DFT results

Crystal, Symmetry, System, Theory, Remark, Result
Zr2AsP3S12, Pm, -, DFT-PBE, -, density 2.586 g/cm³; mean distance to the nearest neighbour 2.125 Å; lattice constant a 6.911 Å; lattice constant b 9.560 Å; lattice constant c 7.148 Å; β of the conventional cell 91.91 °
Pt3IrSi4, Cm, -, MS2, -, density of states within about 0.4 eV of the Fermi level 0.225 states/eV per atom
HfWN2(11-20) surface, P-6m2, 8.8 Å slab, DFT (LDA), -, density of states within about 0.2 eV of the Fermi level 0.463 states/eV per atom
pyrite-type ZnSe2, -, -, HSE06@PBE, -, theoretical widest gap near the Fermi level 1.585 eV; theoretical gap between filled and empty levels 1.585 eV
IrCoGeSi, P21, -, PET-OMat-S (machine-learned potential), -, formation energy -0.3 eV/atom
ZrN, -, "(10-10) film, about 8 Å thick", DFT (LDA), -, work function 4.4 eV
Sr2TiO4, Immm, "neutral Sr vacancy, under -0.75% of biaxial strain in the (100) plane, 35-atom cell", PBEsol+U, -, net spin moment of the cell 1.999 μB; largest spin moment on one atom 0.225 μB
MnCoSi(100) surface, Pnma, 11.2 Å slab, DFT-PBEsol, -, surface energy 2.6 J/m2
LuN(001) surface, Fm-3m, 11.9 Å slab, rev-vdW-DF2, doubtful: it includes the strain energy of another functional's geometry, surface energy 1.5 J/m2
PbSi2Ge3, Cm, -, DFT (r2SCAN), -, density of states within about 0.4 eV of the Fermi level 0.082 states/eV per atom
BaSi2, P6/mmm, "(11-20) surface, 8.2 Å film", PBE+D3(BJ), doubtful, density of states within about 0.2 eV of the Fermi level 0.391 states/eV per atom
ordered Sb2S1.5Te1.5, P-1, "neutral vacancy on the Sb sublattice (V_Sb) (6-fold site), vs. pure elements, 30 atoms/cell", DFT (LDA), doubtful: it includes the strain energy of another functional's geometry, formation energy 1.0 eV
Hf3NbN4, Pm-3m, "S substitutional on N (S_N) (next to 6 Hf), 1 out of 16", SCAN, doubtful: it includes the strain energy of another functional's geometry, substitution energy 3.5 eV
KMgAs, P63mc, "(11-20) surface, 6.7 Å film", PET-OMat-S (machine-learned potential), -, surface energy 0.4 J/m2
TlGaSSe, -, sheet, DFT-PBE, doubtful, electron affinity 4.9 eV
ordered CdS0.5Se0.5, P3m1, "Ga substitutional on Cd (Ga_Cd) (next to 1 S and 3 Se), 1 out of 18", SevenNet-l3i5 (machine-learned potential), -, substitution energy -0.2 eV